At the SCAN+rVV10 level, the hafnium zinc silicide Hf2Zn3Si [No. 69] shows an electronic DOS in a window of about ±0.4 eV centered on the Fermi energy of 0.298 states/eV per atom.